First-principles data

According to ωB97M-V//r2SCAN+rVV10, the reaction [C6H6N]* + Hf(OiPr)4 → OiPr* + [C6H6N]Hf(OiPr)3 (Hf(OiPr)4 = tetraisopropoxohafnium) at a full inhibitor layer of aniline (bound by aniline + OH* → C6H6N* + H2O; 4.2 per nm²), less one molecule per cell, on amorphous HfO2 surface bearing 6.7 OH groups per nm² (1.19 nm² cell) (remark: not checked against measurements; in the adsorbed product the ligand only bridges to the surface; one patch of a glass that a learned potential made) has a reaction energy from the separated reactants to the adsorbed products of -1.34 eV.

At the transition-state theory on rev-vdW-DF2//r2SCAN+rVV10 level, the reaction [C2H6N]* + AlMe3 → Me* + [C2H6N]AlMe2 (AlMe3 = trimethylaluminium) at a full inhibitor layer of bis(dimethylamino)dimethylsilane (bound by SiMe2(NMe2)2 → SiC4H12N* + C2H6N*; 1.3 per nm²) on pristine W(110) (1.48 nm² cell, gas at 10 Pa) (remark: not checked against measurements; from a constrained structure, not a true saddle; the top may be a constrained point on the way into the layer; with estimated vibrations) shows an Arrhenius activation energy for reaction from the adsorbed state (250 °C) of 0.38 eV, a lg(k/s⁻¹) for the reaction starting from the adsorbed state, 250 °C of 6.0 and a log10 of the reaction probability per impingement at T = 250 °C of -6.6.

According to r2SCAN+rVV10, an inhibitor layer of aniline (bound by aniline → C6H6N* + ½ H2) on bare Ru(10-10) (0.92 nm² cell, 1.1 molecules per nm²) (remark: this form may be reached only by further steps) has a θ_vdW of 0.41, a largest opening diameter of 4.5 Å and an average adsorbate height above the surface (to the top atom of each molecule) of 2.7 Å.

According to transition-state theory on r2SCAN+rVV10, the reaction RuCpEt(CO)2 → Ru(C5H5)(CO)2* + Et* (RuCpEt(CO)2 = dicarbonyl(cyclopentadienyl)(ethyl)ruthenium) at a full inhibitor layer of aniline (bound by aniline → C6H6N* + ½ H2; 4.5 per nm²) on bare TiN(100) slab (1.78 nm² cell, gas at 10 Pa) (remark: not checked against measurements; from a constrained structure, not a true saddle; the inhibitors move aside, over an unknown barrier; with estimated vibrations) has a lg(A/s⁻¹) for the forward reaction of the adsorbed reactant, T = 250 °C of 13.7 and a lg(k/s⁻¹) for the reaction starting from the adsorbed state, 250 °C of -27.8.

At the transition-state theory on rev-vdW-DF2//r2SCAN+rVV10 level, the reaction O-H* + MoO2(acac)2 → O-MoO(OH)(acac)2* (MoO2(acac)2 = bis(acetylacetonato)dioxomolybdenum) on hydroxylated m-ZrO2(-111) with 4.5 bridging OH/nm² (1.33 nm² cell, gas at 10 Pa) (remark: this method missed its lab check on sticking probabilities; crowded by its periodic images; includes a rearrangement of the surface; with estimated vibrations) shows a lg(k/s⁻¹) for the reaction starting from the adsorbed state, 250 °C of 0.9.

At the r2SCAN+rVV10 level, the reaction N-H* + HfCp(NMe2)3 → N-Hf(C5H5)(NMe2)2* + HNMe2 (HfCp(NMe2)3 = (cyclopentadienyl)tris(dimethylamido)hafnium) on SiO2(101) (α-cristobalite, NH2 coverage 4.9 nm⁻²) (1.63 nm² cell) (remark: the slab has a lower form; the surface is metastable, as it has a lower form) shows a net Bader charge of the reacting H atom at the TS of 0.49 e and a net Bader charge of the reacting Hf atom at the TS of 2.40 e.

According to transition-state theory on optB88-vdW//r2SCAN+rVV10, the reaction [C4H9S]* + Hf(MeCp)2Me2 → Me* + [C4H9S]Hf(MeCp)2Me (Hf(MeCp)2Me2 = dimethylbis(methylcyclopentadienyl)hafnium) at a full inhibitor layer of butanethiol (bound by BuSH → C4H9S* + ½ H2; 6.1 per nm²) on pristine Cu(111) (1.48 nm² cell, gas at 10 Pa) (remark: not checked against measurements; a structure isn't fully relaxed; a surface atom is drawn up, over an unknown barrier; an inhibitor lifts off the surface, over an unknown barrier; from a constrained structure, not a true saddle; its electronic state is in doubt; with estimated vibrations) has a lg(k/s⁻¹) for the reaction starting from the adsorbed state, 250 °C of -19.8.

At the HSE06-D3(BJ)//r2SCAN+rVV10 level, the reaction Ru(acac)2* + H2 → RuH(acac)* + Hacac on AlN(0001), with NH2 on three in four of the top Al atoms and NH3 on the rest, carrying the product of N-H* + Ru(acac)3 → N-Ru(acac)2* + Hacac (1.00 nm² cell) (remark: not checked against measurements; the gaseous product is hardly bound there; the polar slab has an unscreened field; the precursor's own reaction is doubtful) shows a reaction energy from the separated reactants to the adsorbed products of 0.88 eV.

At the optB88-vdW//r2SCAN+rVV10 level, methoxo(methyl)bis(methylcyclopentadienyl)hafnium adsorbed on Si(110), with one H on each top Si atom (1.25 nm² cell) (remark: not checked against measurements) shows a molecular adsorption energy, E(surface + molecule) − E(surface) − E(molecule) of -0.81 eV.

At the r2SCAN+rVV10 level, the reaction O-H* + MoCl5 → O-MoCl4* + HCl at a full inhibitor layer of (dimethylamino)trimethylsilane (bound by SiMe3(NMe2) + H* → SiC3H9* + C2H7N; 2.7 per nm²), less one molecule per cell, on amorphous MoO3 with 4.1 OH/nm² (model of the native oxide on Mo) (1.46 nm² cell) (remark: not checked against measurements; one patch of a glass that a learned potential made) shows a ΔE, separated reactants → separated products of 0.10 eV.